Simulation summary

crystal; symmetry; case; method; result
Ca2Sn (dicalcium stannide); Pnma; at 600 K; r2SCAN; "frequency at which the normalised accumulated lattice thermal conductivity reaches 50% 39 1/cm; frequency at which the normalised accumulated lattice thermal conductivity reaches 90% 112 1/cm"
Ba3CaSb2O9; C2/c; electrons; HSE06+SOC; "Seebeck coefficient (1e+18 cm⁻³ doping, 600 K) -476 uV/K; Seebeck coefficient (1e+19 cm⁻³ doping, 600 K) -281 uV/K; Seebeck coefficient (1e+20 cm⁻³ doping, 600 K) -113 uV/K"